Calculated properties

## 2H-CuScO2 (P63/mmc, hexagonal)
HSE06 results
calculated VBM–CBM gap: 3.67 eV
measured: CuScO2 (phase not stated): optical gap = 3.3 eV

## YIr2O6 (P-31m)
r2SCAN results
ΔEf: -1.66 eV/atom

## Mo4C15O4N3Cl8 (Amm2, orthorhombic), wavelength: 633, thickness: 10
r2SCAN results
absolute reflectance anisotropy between polarizations at 633 nm: 89 points

## Sc2CdC (P4/nmm, tetragonal)
PBEsol results
room-temperature resistivity: 46.0 μΩ cm